Formula & Symmetry & Theory & Remark & Isotropic aggregate VP [km s⁻¹] & Isotropic aggregate VS [km s⁻¹] & θD from elastic constants [K] & experiment \\
\hline
HfFe4Pd & F-43m & MACE-MPA-0 (machine-learned potential) & - & 5.497 & 2.940 & 408.4 & - \\
cubic NiAl₇ & Fm3̄m & PET-OMat-S (machine-learned potential) & - & 6.206 & 2.974 & 401.6 & - \\
cubic Rb₂ZrF₆ & Fm3̄m & PET-MAD-S 1.6 (machine-learned potential) & - & 2.525 & 1.121 & 141.4 & - \\
monoclinic Ca₂Cu₄Se₃S & Cm & DFT-PBEsol & - & 4.391 & 2.016 & 256.8 & - \\
cubic Hf₃TiCN₃ & Pm3̄m & SevenNet-l3i5 (machine-learned potential) & - & 6.379 & 3.552 & 521.4 & - \\
monoclinic Ti₂Au₃ & C2/m & DFT-PBEsol & - & 4.115 & 1.969 & 259.5 & - \\
Po3SeS5 & P1 & rVV10 & - & 3.044 & 1.698 & 186.1 & - \\
triclinic Cs₃KH₄O₄ & P1 & DFT-PBEsol & doubtful: it relaxed to a cell whose proportions differ from the given one's by over 8% & 3.037 & 1.631 & 212.2 & - \\
BeZn3Cd2S4Se2 & P1 & DFT-PBEsol & - & 4.760 & 2.434 & 295.3 & - \\
orthorhombic TaW₃Ni₂ & Fmm2 & DFT-PBEsol & - & 5.374 & 2.912 & 399.6 & - \\
Ba2CdSeO6 & Fm-3m & DFT-PBEsol & - & 5.543 & 3.017 & 420.4 & - \\
cubic Nb₆PtAl & Pm3̄ & PET-MAD-S 1.6 (machine-learned potential) & - & 4.767 & 2.280 & 294.2 & - \\
Cu3InGa2Te6 & Cm & DFT-r2SCAN & - & 3.656 & 1.901 & 207.5 & - \\
tetragonal Ge & P4₂/mnm & DFT (LDA) & - & 4.767 & 2.741 & 309.2 & Ge (Fd-3m): longitudinal speed of sound = 5.18 km/s (293 K); Ge (cubic, Fd-3m): transverse speed of sound = 3.207 km/s (0 K); Ge (phase not stated): Debye temperature = 374 K (low-temperature value) \\
orthorhombic La₆Al₃ZnCd₂ & Cmmm & DFT-PBEsol & - & 3.626 & 1.932 & 214.4 & - \\
orthorhombic TaNbCo & Fmmm & DFT-PBEsol & - & 5.209 & 2.518 & 341.2 & - \\